{"formula": "tetragonal Si6C5Ge", "sg": "P-4m2", "xc": "PBEsol+D3(BJ)", "remark": "doubtful: the cell's symmetry or starting geometry may have kept it from a lower structure", "mean density of states in a window of roughly ±0.4 eV centred on E_F [states/eV per atom]": 0.123}
{"formula": "tetragonal Hf2ZrTiN4", "sg": "P4/mmm", "case": "lead on the zirconium site (Pb_Zr), 1 in every 4 substituted", "xc": "MGGAC", "mean density of states in a window of roughly ±0.4 eV centred on E_F [states/eV per atom]": 0.343}